First-principles data

1. MoPt2Au (space group P4/mmm): r²SCAN density 17.95 g/cc, average distance from each atom to its closest neighbor 2.742 angstrom, lattice constant a 2.800 angstrom, unit-cell parameter c 8.058 angstrom, ⟨dNN⟩ (Au site, 12-fold coordination) 2.887 angstrom
2. MgIn2Se4 (space group I-42m), -0.8% biaxial strain in the (110) plane: HSE calculated direct gap Eg,dir 1.964 eV, E_strain 0.797 meV per atom, average in-plane stress (tensile positive) -0.558 GPa